Hf₂Zr₂VN₅ [R3̄m] / PET-OMat-S (machine-learned potential) (remark: without LO-TO splitting) / highest-frequency Γ mode without LO–TO splitting 552 cm^-1
NaAuCl₂ [P4/mmm] / PET-OMat-S (machine-learned potential) (remark: without LO-TO splitting) / highest-frequency Γ mode without LO–TO splitting 218 cm^-1